Computed values

| crystal | space group | theory | mismatch between the filled Pd d states and copper's [eV] |
|---|---|---|---|
| MgPd2In | Fm-3m | r2SCAN meta-GGA | 0.20 |
| MgPd2Pb | Fm-3m | r2SCAN meta-GGA | 0.16 |